First-principles data

[r²SCAN] CaZrSiGeO7 (space group No. 1): E_f = -3.0 eV atom⁻¹
[LDA] RhPt3 (space group No. 47): E_f = 0.0 eV atom⁻¹